Computed values

Task: estimate the DFT-PBE result for anatase-type SnO₂ (-2% [110] uniaxial strain).
Answer: theoretical minimum vertical band gap 1.843 eV
When unstrained SnO2 (rutile, P42/mnm) is measured, the band gap is 3.7 eV.

Task: estimate the DFT (LDA) result for Hg₆S₂SeTe₃ (Cm, No. 8) ((001)-plane biaxial strain: +2%).
Answer: average volume per atom 30.0 Å^3/atom

Task: estimate the DFT-PBE result for Ta₆AlSiC₄ (P6̄m2, No. 187).
Answer: D(E) averaged from about 0.4 eV below to about 0.4 eV above EF 0.335 states/eV per atom

Task: estimate the SevenNet-l3i5 (machine-learned potential) result for In₂Ga₃AlP₆ (P3m1, No. 156) (constrained to the In₂Ga₃AlAs₆ lattice).
Answer: bulk elastic modulus 40 GPa